DFT results

Within LAK on r2SCAN geometries, a Zn atom (bonded to 4 O; to 5 O without the defect; 3.74 Å from the defect) at an O vacancy holding one H (charge -1; as H on metal; the missing O was bonded to 2 In, 1 Ga and 1 Zn; nearest metals In at 1.6 Å, In at 2.0 Å, Zn at 2.2 Å, Ga at 3.3 Å and Ga at 3.4 Å) in amorphous InGaZnO4 (remark: such values missed their lab check; a learned potential made the glass; metals trap two of the electrons, and in HSE06 such forms are almost never as stable as charge +1; the sign means little, as η is near 1) is found to have a C_Q(⁶⁷Zn) of 18.4 MHz.